First-principles data

rVV10 gives TaNb$_5$C$_3$Se$_6$ in No. 8 a heat of formation of -0.8 eV atom⁻¹.

PET-OMAD-S (machine-learned potential) gives Zr$_6$GaBi$_2$ in No. 189 a heat of formation of -0.5 eV atom⁻¹.

optB86b-vdW predicts that Ba$_5$Ta$_4$O$_{15}$ in No. 164 (remark: doubtful: it includes the strain energy of another functional's geometry) has a heat of formation of -3.3 eV atom⁻¹.

PBEsol gives ScZrPSe in R3m a heat of formation of -1.6 eV atom⁻¹.

HSE06 predicts that SrBe$_2$N$_2$ in No. 140 has a heat of formation of -1.1 eV atom⁻¹.

HSE06 gives VPd$_6$CuAu in No. 8 (remark: doubtful: it includes the strain energy of another functional's geometry) a heat of formation of -0.3 eV atom⁻¹.

HSE06 predicts that Pb$_4$CdSe$_2$STe$_2$ in No. 8 has a heat of formation of -0.5 eV atom⁻¹.

r2SCAN predicts that RhCo$_3$ in No. 123 (remark: doubtful: it includes the strain energy of another functional's geometry) has a heat of formation of 0.0 eV atom⁻¹.

r2SCAN gives Cs2RbMnO4 in Imm2 a heat of formation of -1.8 eV atom⁻¹.

HSE06 gives La2Pt2In in P4/mbm (remark: doubtful: it includes the strain energy of another functional's geometry) a heat of formation of -1.2 eV atom⁻¹.

HSE06 gives Cs$_2$KInBr$_4$ in No. 139 a heat of formation of -1.6 eV atom⁻¹.

PBEsol predicts that Rh$_2$In$_2$Sn in No. 164 has a heat of formation of -0.4 eV atom⁻¹.